Computed values

tetragonal Ba4 Hf2 O12 Pb1 Zr1 (I4/mmm, No. 139) was studied in PBE (remark: doubtful: the cell and its end members may not have kept one structure), where its energy of mixing from Ba2HfPbO6 and Ba2HfZrO6 in the P4/mmm structure equals -7.673 meV/atom.